DFT results

Task: estimate the r²SCAN+rVV10 result for Ge3S2Se4 (space group P-3m1).
Answer: near-Fermi-level density of states (DOS, window half-width ≈ 0.2 eV) 0.137 states/eV per atom

Task: estimate the r2SCAN meta-GGA result for the calcium iridium aluminum silicide Ca2Ir2AlSi (space group P4mm).
Answer: near-Fermi-level density of states (DOS, window half-width ≈ 0.2 eV) 0.433 states/eV per atom, orientationally averaged unscreened plasma frequency 3.206 eV, bare in-plane plasma frequency ωp,ab 3.302 eV, bare c-axis plasma frequency ωp,c 3.006 eV, direction-averaged ρλ 21.17 10⁻¹⁶ Ω m² and bulk resistivity × MFP, basal plane 19.86 10⁻¹⁶ Ω m²

Q: What does LDA (VWN) give for intermetallic Zr4AgZn3 (space group P4/mmm)?
A: The near-Fermi-level density of states (DOS, window half-width ≈ 0.2 eV) is 0.588 states/eV per atom.

Q: What does HISS give for intermetallic CuTiSn (space group P63mc)?
A: The near-Fermi-level density of states (DOS, window half-width ≈ 0.2 eV) is 0.341 states/eV per atom.

Task: estimate the r²SCAN+SOC result for intermetallic Ca2AuAl7 (space group P4mm).
Answer: near-Fermi-level density of states (DOS, window half-width ≈ 0.2 eV) 0.223 states/eV per atom

Q: What does DFT (PBEsol) give for V8Ir (space group I4/mmm)?
A: The near-Fermi-level density of states (DOS, window half-width ≈ 0.2 eV) is 1.079 states/eV per atom.

Task: estimate the BEEF-vdW result for intermetallic Pt2CuZn (space group Fm-3m).
Answer: near-Fermi-level density of states (DOS, window half-width ≈ 0.2 eV) 0.172 states/eV per atom and average band velocity magnitude at EF 10.25 10⁵ m/s

Q: What does DFT-LDA give for delafossite PdCoO2 (space group R-3m)?
A: The near-Fermi-level density of states (DOS, window half-width ≈ 0.2 eV) is 0.177 states/eV per atom and the average band velocity magnitude at EF is 4.756 10⁵ m/s.